Calculated properties

Compound  Case  Functional  Remark  Mean length of the Se atom's bonds to the host (in the top atomic layer (a covered site)) [Å]
InP(001)-2×2:H  neutral Se atom on P's site, one H on each dimer, 1.39 nm² cell  r2SCAN+rVV10  includes a rearrangement of the surface  2.74